{"compound": "CuAgIn", "space_group": "Ima2", "method": "DFT (r2SCAN)", "Fermi-level density of states [per eV per atom]": 0.19}
{"compound": "SrPd5As3", "space_group": "Cmcm", "method": "DFT (r2SCAN)", "Fermi-level density of states [per eV per atom]": 0.38}
{"compound": "La7Pt5", "space_group": "C2/m", "method": "DFT (r2SCAN)", "Fermi-level density of states [per eV per atom]": 0.75}
{"compound": "PrCuCd", "space_group": "P-62m", "method": "DFT (r2SCAN)", "Fermi-level density of states [per eV per atom]": 0.87}
{"compound": "ZrPt5Sb", "space_group": "P4/mmm", "method": "DFT (r2SCAN)", "Fermi-level density of states [per eV per atom]": 0.45}
{"compound": "Nb2V4Mo3", "space_group": "C2/m", "method": "DFT (r2SCAN)", "Fermi-level density of states [per eV per atom]": 1.00}
{"compound": "La3Si5", "space_group": "Cmcm", "method": "DFT (r2SCAN)", "Fermi-level density of states [per eV per atom]": 0.54}
{"compound": "NiAl3", "space_group": "P42/n", "method": "DFT (r2SCAN)", "Fermi-level density of states [per eV per atom]": 0.35}
{"compound": "MgPd4Sb", "space_group": "C2/m", "method": "DFT (r2SCAN)", "Fermi-level density of states [per eV per atom]": 0.43}
{"compound": "NiPt3", "space_group": "Imm2", "method": "DFT (r2SCAN)", "Fermi-level density of states [per eV per atom]": 0.95}
{"compound": "Ce3TiSb5", "space_group": "P63/mcm", "method": "r2SCAN+rVV10", "Fermi-level density of states [per eV per atom]": 0.57}
{"compound": "La2YPt4Ge3", "space_group": "P-4m2", "method": "DFT (r2SCAN)", "Fermi-level density of states [per eV per atom]": 0.68}